First-principles data

We ran r2SCAN on tetragonal Ti2Ta2Co in I4/mmm, No. 139 and found that its maximum spin moment within an atomic sphere is 1.35 Bohr magnetons.
When orthorhombic Mg3Fe2O7 in Cmc21, No. 36 is calculated with r2SCAN+U, the maximum spin moment within an atomic sphere is 3.31 Bohr magnetons and the energy by which the best altermagnetic configuration is favored over the best non-altermagnetic one is -9.6 meV per magnetic atom.
We ran r2SCAN+rVV10 on monoclinic Tl2RuCl4F2 in C2/m, No. 12 and found that its maximum spin moment within an atomic sphere is 1.11 Bohr magnetons.
We ran r2SCAN on rhombohedral Fe2As3 in R-3c, No. 167 and found that its maximum spin moment within an atomic sphere is 1.75 Bohr magnetons, its avg. spin splitting (VBM − 1 eV to VBM) is 0.076 eV, its average spin splitting in the lowest 1 eV of unoccupied states is 0.045 eV, its maximum current spin polarization is 0.0 % and its energy by which the best altermagnetic configuration is favored over the best non-altermagnetic one is 5.9 meV per magnetic atom.
When monoclinic FeSbO2Br in P21, No. 4 is calculated with r2SCAN+U+rVV10, the maximum spin moment within an atomic sphere is 3.43 Bohr magnetons and the energy by which the best altermagnetic configuration is favored over the best non-altermagnetic one is -11 meV per magnetic atom.
We ran r2SCAN+U on orthorhombic WOF3 in P212121, No. 19 and found that its maximum spin moment within an atomic sphere is 0.42 Bohr magnetons, its avg. spin splitting (VBM − 1 eV to VBM) is 0.001 eV, its average spin splitting in the lowest 1 eV of unoccupied states is 0.003 eV and its energy by which the best altermagnetic configuration is favored over the best non-altermagnetic one is 1.6 meV per magnetic atom.
We ran r2SCAN on tetragonal Sc3TiZn4 in P4/mmm, No. 123 and found that its maximum spin moment within an atomic sphere is 0.83 Bohr magnetons.
When CrGe2F6 in C2/c is calculated with r2SCAN+U+rVV10, the maximum spin moment within an atomic sphere is 3.13 Bohr magnetons.